With RPBE on rescaled r2SCAN geometries, we obtain for a free-standing (112) nanofilm (thickness 0.68 nm) of NbAs (space group I4₁md, tetragonal) (6 atomic layers, unlike faces with the top one Nb-terminated, with 3.2 N atoms/nm² adsorbed in an ordered layer on the top face, 300 K, current along [11-1]) (remark: not checked against measurements; functionals differ widely on its moments; for the clean film: very sensitive to the Fermi level) a ballistic conductance normalised by that of the bare film for the same transport direction of 1.93. With PBEsol on HSE06 geometries, we obtain for substitutional Y on the Ge site in alpha-quartz GeO₂ (charge 0, spin 1/2, about C1 symmetry, nucleus: Ge with 4 O at 1.70 to 1.77 Å, 4.03 Å from the atom with the most spin) (remark: a lower, rearranged state exists; the isotropic part lacks core polarization) an isotropic ⁷³Ge hyperfine constant of 4.34 MHz and a ⁷³Ge dipolar hyperfine constant T (A∥ = a_iso + 2T) of -0.14 MHz. Calculations on the gas-phase protolysis MoBr4 + N2H4 → Mo(NH2NH)Br3 + HBr with transition-state theory with Eckart tunneling on r2SCAN-D4//ωB97X-D3(BJ) (remark: the same calculation in ωB97M-V missed its lab check on rates; overstated, as the saddle lies below the reactants) yield a log₁₀ of the rate coefficient in cm³ molecule⁻¹ s⁻¹ at 100 °C in the high-pressure limit of -12.9, a log₁₀ of the rate coefficient in cm³ molecule⁻¹ s⁻¹ at 200 °C in the high-pressure limit of -13.1, a log₁₀ of the rate coefficient in cm³ molecule⁻¹ s⁻¹ at 300 °C in the high-pressure limit of -13.1 and a log₁₀ of the rate coefficient in cm³ molecule⁻¹ s⁻¹ at 400 °C in the high-pressure limit of -13.2. With RPBE//r2SCAN+rVV10, we obtain for the reaction O-Sb(OEt)2* + Sb(SiMe3)3 → O-Sb(OEt)(Sb(SiMe3)2)* + SiMe3(OEt) (ligand swap with a co-reactant; following O-H* + Sb(OEt)3 → O-Sb(OEt)2* + EtOH; the grafted Sb is bonded to one O of the surface) on silanol-terminated SiO₂(101) in the α-cristobalite structure, α_OH = 4.9 OH/nm² (single silanols only) (1.63 nm² cell) (remark: not checked against measurements; includes a rearrangement after desorption) a product desorption energy of -1.64 eV. With CCSD(T) with measured sublimation enthalpies and rev-vdW-DF2's formation energy of the solid, we obtain for the reaction consuming 5 Mo(CO)₆(g) and 9 SiH₂Cl₂(g) and releasing 6 SiHCl₃(g), 30 CO(g) and 6 H₂(g) per Mo₅Si₃(s) formed a reaction enthalpy ΔH at T = 298 K of 8.73 eV. Calculations on the homogeneous gas-phase protolytic reaction between Hf(CH₃O)₂(NH₂)₂ and NH₃ producing Hf(CH₃O)(NH₂)₃ and CH₃OH with transition-state theory with Eckart tunneling on CCSD(T)//ωB97X-D3(BJ) (remark: the same calculation in ωB97M-V missed its lab check on rates; its basis overbinds saddles with such heavy atoms, so the barrier is probably too low) yield a log₁₀ of the rate coefficient in cm³ molecule⁻¹ s⁻¹ at 100 °C in the high-pressure limit of -19.4, a log₁₀ of the rate coefficient in cm³ molecule⁻¹ s⁻¹ at 200 °C in the high-pressure limit of -17.3, a log₁₀ of the rate coefficient in cm³ molecule⁻¹ s⁻¹ at 300 °C in the high-pressure limit of -16.4 and a log₁₀ of the rate coefficient in cm³ molecule⁻¹ s⁻¹ at 400 °C in the high-pressure limit of -16.0. With ωB97M-V//r2SCAN+rVV10, we obtain for the etch step (*C)2(*CH)CH + Cl2(g) → (*C)2CHCl + *CHCl (Cl2 breaking the C-C dimer bond) on C(100)-(2×1):H diamond, singly H-terminated dimer atoms (1.01 nm² cell) (remark: not checked against measurements) an energy of the product relative to the separated reactants of 1.80 eV and a reaction energy relative to the separated reactants, at the most favorable site found of 1.11 eV. Calculations on the reaction Si-Si + H2 → Si-H + H-Si of one molecule with one Si-Si bond in silicon-rich amorphous SiN:H containing 13 at.% hydrogen (modeled as Si₅₂N₅₆H₁₆) (at one 2.37 Å bond picked as typical, with the attacked Si bonded to 1 H, 2 N and 1 Si, and the leaving Si to 2 N and 2 Si at angles of 105°, 115° and 124° to the bond) with transition-state theory on r2SCAN+rVV10 (remark: not checked against measurements; the glass is a bond-switching model; other bonds change too; the highest of 2 saddles; rough, as the saddle's unstable mode wasn't resolved; a higher saddle may lie on the way; no tunnelling or back reaction) yield a log10 prefactor (s⁻¹, incl. ZPE term, 25 °C) of 13.9, a log10 of the reaction rate constant k in s⁻¹ at 400 °C, starting from the molecular precursor state beside the bond of 9.1, a log10 per-bond rate (s⁻¹, equilibrated with 1 bar of gas, 400 °C) of -10.9, a log10 prefactor (s⁻¹, incl. ZPE term, 400 °C) of 13.3, a log10 of the reaction rate constant k in s⁻¹ at 900 °C, starting from the molecular precursor state beside the bond of 10.7 and a log10 per-bond rate (s⁻¹, equilibrated with 1 bar of gas, 900 °C) of -3.5. Calculations on cleavage of Si₃H₈* into SiH₃SiHSiH₃* and H* on CsCl-structured RuSi(110) with Ru/Si termination and 12.3 preadsorbed O per nm² (0.97 nm² cell) with rev-vdW-DF2 (remark: this method missed its lab check on clean surfaces' barriers; the layer has a lower arrangement that the search missed; the barrier may be too high, as the path starts above the reactants' lowest state; the surface itself rearranges; counts from the reactant's rearranged layer; the top may be too high, as its layer is in a higher form than the reactant's; the search may have missed a lower arrangement of the layer; may include a further rebuilding of the surface; a lower path, on which other bonds change too, may exist; any barrier to entering the layer is left out) yield an E_a,app (from the gas-phase reactant) of 0.07 eV. With rev-vdW-DF2, we obtain for the reaction Me-amd* → CH3NC(CH3)NCH2* + H* on Co/Si-terminated CoSi2(110) (Me-amd: N,N'-dimethylacetamidinate) (remark: not checked against measurements) a surface reaction energy ΔE, each adsorbate in its own cell of -0.16 eV. With HSE06+rVV10 on r2SCAN+rVV10 geometries, we obtain for Nb single atom + V_S(top) in free-standing 1T-SnS₂ monolayer (remark: the same calculation in r2SCAN+rVV10 missed its lab check) a binding strength at the deepest site, measured from the isolated atom (positive if bound) of 8.14 eV and a most favorable site energy, adatom on the perfect sheet as reference of -2.77 eV. With harmonic transition-state theory on RPBE//rev-vdW-DF2, we obtain for the reaction Si2Cl6* → SiCl2SiCl3* + Cl* on Ni/Si-terminated NiSi(111) precovered with 6.9 CO per nm² (1.16 nm² cell) (remark: the surface itself rearranges; the barrier may be too low, as DFT didn't follow the whole path; may be too fast, as any rise to the separated fragments isn't counted) a log10 of the reactive sticking coefficient at 300 °C, neglecting site blocking by the layer of -23.9. With rev-vdW-DF2//r2SCAN+rVV10, we obtain for the reaction O(surface) + F2(g) → 2 F(surface) + 1/2 O2(g) on originally unterminated anatase TiO₂(001) in which 7.0 oxygen atoms per nm² have each been exchanged for 2 fluorine (1.28 nm² cell) (remark: not checked against measurements; the starting surface has a lower form) a ΔE_r averaged over coverage from 0 to this value of -4.67 eV. With DFT-r2SCAN, we obtain for decohesion between adjacent (101̄0) planes in Ni₂Al₃ (space group P3̄m1, trigonal) (D513 structure, cut between atomic planes 1.16 Å apart, with Al outermost on one side and Ni and Al on the other) a number of broken bonds per unit area of 51.4 per nm² and a longitudinal elastic constant normal to the plane of 274 GPa. Calculations on the protonolysis channel of the gas-phase RhCl(CO)₂ + CH₃C(O)OH reaction leading to Rh(CH₃C(O)O)(CO)₂ + HCl with CCSD(T)//ωB97X-D3(BJ) (remark: the same calculation in ωB97M-V missed its lab check on activation energies; its basis overbinds saddles with such heavy atoms, so the barrier is probably too low) yield a ΔH‡(298 K) relative to separated reactants on the singlet surface of -29.1 kJ/mol. Calculations on polar orthorhombic (space group No. 29) HfO₂ co-substituted with La (3.12% of cation sites) and Y (3.12% of cation sites) plus compensating O-site vacancies (1.56% of O sites) (stress-free, one quasi-random Hf30LaYO63 cell, single domain, axis 1 the long one and 3 along the polarization as counted from fluorite) with DFT (LDA) (remark: not checked against measurements) yield a piezoelectric tensor element e33 of -1.56 C/m2, a piezoelectric tensor element e31 of -1.14 C/m2, a piezoelectric tensor element e32 of -1.49 C/m2, a piezoelectric tensor element e15 of -0.13 C/m2 and a piezoelectric tensor element e24 of 0.65 C/m2. Calculations on an O atom (in C9H21O3Ti; bonded to C and Ti) of the adsorbed product of the step Ti(OiPr)4 → Ti(OiPr)3* + OiPr* on bare w-ZnO(101̄0) (coverage 0.75 per nm²) with PBEsol ΔSCF on r2SCAN+rVV10 geometries (remark: not checked against measurements; the product may have lower forms) yield an O 1s XPS binding-energy shift w.r.t. O bonded to C and Ti in gas-phase Ti[OCH(CH3)2]4 of 0.70 eV. With PBEsol on r2SCAN geometries, we obtain for substitutional Pt on the Al site in V₂AlC (space group P6₃/mmc, hexagonal) (remark: not checked against measurements) a dissolution energy of Pt with elemental bulk Pt and Al as reference states of -0.41 eV. Calculations on an ordered monolayer of the phosphonic acid C18H39O3P (R-PO(OH)2 → RPO3H* + H*, R = octadecyl, H* on a surface anion) on bare AlN(10-10) (3.24 molecules per nm², 1 per cell) with BEEF-vdW on rev-vdW-DF2 geometries (remark: not checked against measurements; protons moved, so the layer isn't quite the equation's product) yield an energy change per molecule on reaction of the gas with the uncoated surface (negative if energy is released) of -7.36 eV. With HISS, we obtain for the C vacancy adjacent to substitutional Al on the Si site in 4H-SiC (space group P6₃mc, hexagonal) (on the hexagonal site of Si and the quasi-cubic site of C, net spin 0 μB at charge -1 and 1 μB at charge -2, in a metastable form at charge -1) (remark: the spin is unsure; a lower electronic state was found; such values missed their lab check) a spectral width of the emission at T = 0 K (h⁺ capture, initial q = -2) of 0.39 eV. With HSE06 ΔSCF, we obtain for a Si atom (bonded to 3 O at 1.62 to 1.67 Å and 1 Si at 2.49 Å; 1.3 Å from the defect's centre; 4.6 Å into the amorphous SiO2 from the interface at the C face (000-1) of 4H-SiC) at an O vacancy (charge 0; 4.3 Å into the amorphous SiO2 from the interface at the C face (000-1) of 4H-SiC) in a stack of SiO₂ on 4H-SiC(0001) and (000-1) (remark: atoms' shifts narrowly missed their lab check; one small model of the interface; the frozen core made Si's shifts 12% too large in test molecules; includes this model's interface dipole) a ΔBE(Si 2p) vs. the interior average of defect-free 4H-SiC of 2.17 eV. With DFT-r2SCAN, we obtain for substitutional S on the O site adjacent to substitutional La on the Hf site in monoclinic HfO₂ (space group P2₁/c, monoclinic) (charge +1, on the O site with 3 Hf at 2.04 to 2.14 Å, atom: O with 2 Hf at 1.98 to 2.12 Å and 1 La at 2.24 Å, 2.2 Å from the defect) an O Bader charge q (ground state) of -1.29 e and a change in O Bader charge relative to the perfect crystal of 0.00 e. With DFT-r2SCAN, we obtain for an interstitial metal atom, Be, in organosilicate low-k dielectric (SiCOH) with [CH3]/[Si] = 2/3 (charge +2, Fermi level at mid-gap, mean over cells' lowest sites) (remark: not checked against measurements; the glass is a bond-switching model) an insertion energy relative to bulk Be of 1.72 eV and a solution energy relative to a free Be atom of -2.07 eV. Calculations on the reaction SiH2I2* → SiHI2* + H* on Si-terminated MnP-type RhSi(011) (axes b < a < c) precovered with 4.4 CH2CHCH2 per nm² (1.58 nm² cell) with harmonic transition-state theory on optB88-vdW//rev-vdW-DF2 (remark: the same calculation in rev-vdW-DF2 missed its lab check on clean surfaces' barriers; the barrier may be too low, as DFT didn't follow the whole path) yield a log10 k_fwd (s⁻¹) at 200 °C of -0.7, a log10 k_fwd (s⁻¹) at 300 °C of 1.7, a log10 k_fwd (s⁻¹) at 400 °C of 3.3 and a log10 of the reactive sticking coefficient at 300 °C, neglecting site blocking by the layer of -10.0. With ωB97X-D3(BJ), we obtain for gaseous Nb(O)HEt2⁻ (doublet, rearranged, anion of: diethylhydridooxoniobium) a Nb–O distance of 1.727 angstrom, a closest Nb-H distance of 1.877 angstrom and a closest Nb-C distance of 2.224 angstrom. Calculations on interstitial Mo in galena (PbS) (space group Fm3̄m, cubic) (with the pure elements as reservoirs) with DFT-HSE06 (remark: a lower state may be missing; a hybrid suits this metal reservoir poorly; not checked against measurements) yield a ΔH_f (E_F = E_VBM + E_g/2) of 2.44 eV, an energetically most favorable charge state, Fermi level halfway between VBM and CBM of 3 e, a formation energy (charge +4, Fermi level at VBM) of 0.91 eV, a formation energy (charge +3, Fermi level at VBM) of 1.23 eV, a formation energy (charge +2, Fermi level at VBM) of 1.90 eV and a formation energy (charge +1, Fermi level at VBM) of 2.63 eV. With DFT-PBEsol, we obtain for the band of the rock of NH2 bonded to Si (6 modes per cell) at the reacting site before the step N-H* + HfBr4 → N-HfBr3* + HBr on β-Si3N4(0001) with 6.0 NH2 and 6.0 NH per nm² (1.5 nm² cell) (remark: not checked against measurements; rough, from few k-points) an in-plane IR intensity per cell (x + y) of 1100 km/mol. With HSE06 on r2SCAN geometries, we obtain for an O atom (bonded to 1 In, 1 Ga and 1 Zn; 2.96 Å from the defect) at interstitial H (charge +1; as a hydroxyl; nearest metals Ga at 2.4 Å, Zn at 2.4 Å, Ga at 2.9 Å, Zn at 3.0 Å and In at 3.3 Å) in a-InGaZnO (In:Ga:Zn = 2:1:2) (remark: such values missed their lab check; a learned potential made the glass) a ¹⁷O quadrupole coupling constant (C_Q) of 5.40 MHz. Calculations on the protonolysis channel of the gas-phase InF₃ + HN(CH₃)₂ reaction leading to In(N(CH₃)₂)F₂ + HF with collision-limit rate theory on PBE0-D3(BJ)//ωB97X-D3(BJ) (remark: the same calculation in ωB97M-V missed its lab check on rates; no saddle was found, and the real rate may be far lower; the pair may be trapped as a complex) yield a log10 of the upper-bound bimolecular rate constant in cm³/(molecule·s) at 100 °C (high-pressure limit) of -13.6, a log10 of the upper-bound bimolecular rate constant in cm³/(molecule·s) at 200 °C (high-pressure limit) of -12.9, a log10 of the upper-bound bimolecular rate constant in cm³/(molecule·s) at 300 °C (high-pressure limit) of -12.4 and a log10 of the upper-bound bimolecular rate constant in cm³/(molecule·s) at 400 °C (high-pressure limit) of -12.1. With rev-vdW-DF2//r2SCAN+rVV10, we obtain for the reaction Pb* + 2 F* + 2 HNMe2(g) → Pb vacancy + Pb(NMe2)2(g) + 2 HF(g) at a top Pb atom (originally bonded to 7 F) on β-PbF₂(111) surface (1.35 nm² cell) (remark: r2SCAN+rVV10 missed its lab check on which materials etch; may include a rearrangement of the surface; the vacancy's form may be peculiar to r2SCAN+rVV10) a total reaction energy per atom removed of 4.96 eV. With DFT-r2SCAN, we obtain for Cl bound to the Ta vacancy in Ta₂AlC (space group P6₃/mmc, hexagonal) (remark: not checked against measurements) a log10 of the vacancy concentration per host atom required to trap 50% of the Cl at 100 °C of -23.2, a log10 of the vacancy concentration per host atom required to trap 50% of the Cl at 400 °C of -13.2 and a log10 of the vacancy concentration per host atom required to trap 50% of the Cl at 800 °C of -8.6. With r2SCAN+rVV10, we obtain for one P atom on free-standing pristine monolayer 1H-MoS2 (at the transition state for passing through) a computed E_g at Γ (81-atom periodic sheet) of 0.13 eV.